Pt (space group Fm-3m), A step (close-packed, with a square microfacet) on the (111) surface, unreconstructed, one layer high, from the vicinal (223) surface with terraces 11.2 Å wide | DFT (PBEsol) (remark: such dipoles came out smaller than the few measured ones) | electric dipole moment of one repeat length of step (positive for work function change ΔΦ < 0): 0.070 D
Ir (space group No. 225), step running along the [11̄0] direction on the (110) facet, unreconstructed, one layer high, from the vicinal (3 3 -1) surface with terraces 5.8 Å wide | DFT (PBEsol) (remark: rough, as it depends on the slab's thickness; such dipoles came out smaller than the few measured ones) | electric dipole moment of one repeat length of step (positive for work function change ΔΦ < 0): -0.052 D
Co (space group No. 194), step running along the [0001] direction on the (101̄0) facet, unreconstructed, terrace ending in a close pair of planes, one layer high, from the vicinal (6-1-50) surface with terraces 13.5 Å wide, second lowest-energy edge termination in PBEsol, whose least coordinated atom is Co with 5 neighbours | DFT (PBEsol) (remark: such dipoles came out smaller than the few measured ones) | electric dipole moment of one repeat length of step (positive for work function change ΔΦ < 0): 0.340 D